Within r2SCAN+rVV10, Mg2SiO4 (space group No. 122) (remark: doubtful: it includes the strain energy of another functional's geometry) is found to have an energy relative to the Fd-3m structure of 27.28 meV/atom.

MgAl2O4 (space group No. 74) was studied in HSE (remark: doubtful: it includes the strain energy of another functional's geometry), where its energy relative to the Fd-3m structure equals 45.83 meV/atom.

Mg2TiO4 (space group Pbam) was studied in PET-MAD-S 1.6 (machine-learned potential), where its energy relative to the Fd-3m structure equals 65.97 meV/atom.

Mg2GeO4 (space group No. 70) was studied in vdW-DF-cx (remark: doubtful: it includes the strain energy of another functional's geometry), where its energy relative to the Fd-3m structure equals 104.2 meV/atom.

inverse spinel Mg2SnO4 (space group No. 74) was studied in rigid-ion Morse (force field), where its energy relative to the Fd-3m structure equals -85.44 meV/atom.